According to hybrid DFT (HSE06), a Zr_{i} center in c-silicon (charge 0, spin 1, about C3v symmetry, nucleus: Si with 4 Si at 2.31 to 2.35 Å, 4.84 Å from the atom with the most spin, mean of 3 alike) (remark: the ground state is unsure; not fully relaxed; the isotropic part lacks core polarization) has an eigenvalue of A(²⁹Si) closest to zero of -14.3 MHz, a median-magnitude eigenvalue of A(²⁹Si) of -14.4 MHz and a ²⁹Si A-tensor eigenvalue of greatest magnitude of -16.0 MHz.